formula, space group, method, colour CIELAB (L*), colour CIELAB (a*), colour CIELAB (b*), colour CIELAB (C*)
hexagonal IrTi6Se2, "P-62m, No. 189", r2SCAN, 81, 2, 6, 7